{"formula": "monoclinic ZrO2", "sg": "P21/c", "case": "Ga on Zr's site next to N on O's site, charge -1, spin 1/2, on the O site with 3 Zr at a mean 2.09 Å, about C1 symmetry, nucleus: Zr with 6 O at 2.05 to 2.30 Å and 1 N at 2.21 Å, 2.21 Å from the atom with the most spin", "xc": "PBEsol on HSE06 geometries", "remark": "this charge is never the stable one; the isotropic part lacks core polarization", "⁹¹Zr anisotropic hyperfine coupling constant b (A∥ = a + 2b) [MHz]": 0.44}
{"formula": "HfZrO4", "sg": "Pc", "case": "Mg on Hf's site next to W on Hf's site, polar orthorhombic phase, Hf and Zr in alternate (001) planes, charge +1, spin 1/2, about C1 symmetry, nucleus: Zr with 7 O at 2.02 to 2.28 Å, 2.28 Å from the atom with the most spin", "xc": "PBEsol on HSE06 geometries", "remark": "the isotropic part lacks core polarization", "⁹¹Zr anisotropic hyperfine coupling constant b (A∥ = a + 2b) [MHz]": -0.06}